Task: estimate the PET-OMAD-S+D3(BJ) (machine-learned potential) result for GaSeF (space group R3m) (at 6 GPa).
Answer: V/N 18.0 Å³/atom

Q: What does HISS give for Au₂AgZn (space group P4/mmm, No. 123)?
A: The V/N is 16.6 Å³/atom.

Q: What does PBEsol give for MoRh (space group P4/mmm)?
A: The V/N is 14.3 Å³/atom.

Task: estimate the optB88-vdW result for CN (space group Pnnm) (-0.5% uniaxial strain along [010]).
Answer: V/N 6.2 Å³/atom